Computed values

Compound  Space group  Method  Result
La4PtAl  P21/m, No. 11  r²SCAN  N(EF) with SOC 0.98 per eV per atom; cohesive energy with SOC 4.57 eV per atom
Na2AlOsO6  Fm-3m, No. 225  r²SCAN  N(EF) with SOC 0.35 per eV per atom; cohesive energy with SOC 4.96 eV per atom
W3Ir2N  P4132, No. 213  r²SCAN  N(EF) with SOC 0.72 per eV per atom; cohesive energy with SOC 6.95 eV per atom
MgRhSn4  I4/mcm, No. 140  r²SCAN  N(EF) with SOC 0.44 per eV per atom